monoclinic ZrO2 [P21/c], C on O's site next to Ge on Zr's site, charge -1, spin 1/2, on the O site with 4 Zr at a mean 2.21 Å, about C1 symmetry, nucleus: Zr with 6 O at 2.02 to 2.34 Å and 1 C at 2.32 Å, 2.32 Å from the atom with the most spin by HSE06 (remark: this charge is never the stable one; the isotropic part lacks core polarization) -> ⁹¹Zr anisotropic hyperfine coupling constant b (A∥ = a + 2b) -3.85 MHz
ordered Hf0.5Zr0.5O2 [Pc], hydrogen interstitial adjacent to a substitutional aluminum impurity at the hafnium site (H_i–Al_Hf), polar orthorhombic phase, Hf and Zr in alternate (001) planes, charge -1, spin 1/2, about C1 symmetry, nucleus: Zr with 7 O at 2.06 to 2.48 Å, with the most spin by HSE06 (remark: hardly checked against measurements for such a metal; this charge is never the stable one; the orbital term is left out, and may be large; the isotropic part lacks core polarization) -> ⁹¹Zr anisotropic hyperfine coupling constant b (A∥ = a + 2b) -17.5 MHz
zircon (ZrSiO4), substitutional lanthanum impurity at the zirconium site (La_Zr), charge 0, spin 1/2, about C1 symmetry, nucleus: Zr with 8 O at 2.05 to 2.31 Å, 2.11 Å from the atom with the most spin by HSE06 (remark: the defect's images may have set the spin's place; the isotropic part lacks core polarization) -> ⁹¹Zr anisotropic hyperfine coupling constant b (A∥ = a + 2b) 0.46 MHz
AlN, substitutional zirconium impurity at the aluminum site adjacent to a substitutional hafnium impurity at the aluminum site (Zr_Al–Hf_Al), charge 0, spin 1, about Cs symmetry, nucleus: Zr with 5 N at 2.09 to 2.79 Å, part of the defect and with the most spin by DD-PBE0 on HSE06 geometries (remark: hardly checked against measurements for such a metal; the ground state is unsure; the orbital term is left out, and may be large; the isotropic part lacks core polarization) -> ⁹¹Zr anisotropic hyperfine coupling constant b (A∥ = a + 2b) -7.92 MHz